Calculated properties

HSE06 on r2SCAN geometries predicts that an O atom (bonded to 1 In and 2 Ga; 2.64 Å from the defect) at an O vacancy holding one H (charge -1; as H on metal; the missing O was bonded to 1 In, 1 Ga and 2 Zn; nearest metals Ga at 2.0 Å, Zn at 2.1 Å, Zn at 2.1 Å, In at 2.5 Å and Ga at 3.3 Å) in amorphous In-Ga-Zn oxide (In:Ga:Zn = 3:1:2) (remark: such values missed their lab check; a learned potential made the glass; it may ionize in a larger cell; metals trap two of the electrons, and in HSE06 such forms are almost never as stable as charge +1) has a ¹⁷O quadrupolar coupling constant C_Q of 4.74 MHz.

PBEsol ΔSCF on HSE06 geometries predicts that an O atom (bonded to 3 Al at 1.78 to 1.89 Å; 3.2 Å from the defect's centre; 2.8 Å into the amorphous Al2O3 from the interface at the Si face (0001) of 4H-SiC) at an O vacancy (charge 0; 2.9 Å into the amorphous Al2O3 from the interface at the Si face (0001) of 4H-SiC) in a stack of 4H-SiC(0001)/Al2O3 interface structure (remark: atoms' shifts narrowly missed their lab check; one small model of the interface) has an EB(O 1s, with defect) − EB(O 1s, same atom without defect) of 0.21 eV, an initial-state contribution to the O 1s core-level shift relative to the same atom without the defect of 0.21 eV and a final-state (screening) contribution to the O 1s binding energy shift relative to the same atom in the defect-free structure of 0.00 eV.

r²SCAN predicts that interstitial O in Ti2CN (I41/amd) (O takes a site of N and pushes that atom out, under 1 bar of O2, if no compound forms) (remark: not checked against measurements; the lowest interstitial has a host atom off its site, which may take a high barrier to reach; in the undisturbed crystal it would dissolve less, bind to vacancies much more strongly and perhaps move faster) has a log10 of the oxygen solubility (atoms per host atom) at 100 °C of -14.3, a log10 of the oxygen solubility (atoms per host atom) at 400 °C of -9.8 and a log10 of the oxygen solubility (atoms per host atom) at 800 °C of -7.7.

DD-RSH-CAM gives vanadium at the aluminum position in cubic Al1 As8 Ga7 (#216) (ordered alloy) (remark: this method missed its lab check on levels) a zero-phonon line for hole capture in charge state -1 of 1.23 eV, a structural relaxation energy after a defect of charge -1 captures a hole of 0.18 eV, a mean phonon energy ħω for hole capture at q = -1 of 22 meV, a lower bound on the HR factor for hole capture at charge -1 of 8.2, a classical energy barrier for hole capture by multiphonon emission at charge -1 of 1.49 eV and a luminescence peak if a centre of charge -1 captures a hole radiatively of 1.04 eV.

r2SCAN+rVV10//rev-vdW-DF2 gives the reaction Ir(acac)(CO)2* + O* → Ir(CH3C(O)CHC(CH2)O)(CO)2* + OH* on Ir(100) (acac: acetylacetonate) (remark: this method puts whole depositions too far uphill) a reaction energy for separately adsorbed reactants and products of -1.08 eV.

rev-vdW-DF2//r2SCAN+rVV10 gives the reaction SiH3Cl(g) → SiH2Cl* + H* (dissociative adsorption) at two top atoms that face each other across a trough (bare Si and bare Si) on otherwise H-saturated Si(110) (A = 1.25 nm² per surface cell) (remark: r2SCAN+rVV10 missed its lab check on barriers) a ΔE‡ (from the adsorbed state) of 0.07 eV, an ETS − E(separated reactants) of -0.18 eV, a reverse barrier of 2.23 eV and an overall reaction barrier, maximum energy rise from any state to a subsequent state of 0.07 eV.

PBE0-D3(BJ) on r2SCAN+rVV10 geometries gives the reaction Si-OH + CH3OH → Si-OCH3 + H2O of one molecule with one Si-OH bond in amorphous SiO2 with one OH group per six Si atoms (Si36O75H6 model) (at a 1.61 Å scissile bond chosen as representative, where the attacked silicon has 4 O ligands and the leaving oxygen binds 1 H and 1 Si at 127° to the bond) (remark: barely checked against measurements; the glass is a bond-switching model; probably about 0.2 eV too low, to judge by coupled cluster on molecules; the highest of 2 saddles; a higher saddle may lie on the way) an E(TS) − E(free molecule) − E(empty glass) of 1.09 eV and an E_act with respect to the molecule's most favorable state next to the bond of 1.54 eV.

ωB97X-D3(BJ) gives the MoBr3I···AlBrI2 product complex formed by gas-phase ligand exchange between MoBr4 and AlI3 (triplet spin state) a Mo–Br distance (bond broken in the reaction) of 2.68 Å, a Mo-Br MBO (bond broken on reaction) of 0.57, an Al–I distance (bond broken in the reaction) of 4.46 Å, an Al-I MBO (bond broken on reaction) of 0.00, a Mo–I separation for the bond created by the reaction of 2.52 Å and a Mayer bond order of the Mo–I bond formed in the reaction of 1.39.